Simulation summary

r2SCAN+rVV10 run on Rb₃ScAs₂ (space group No. 72) finished: heat of formation = -0.85 eV per atom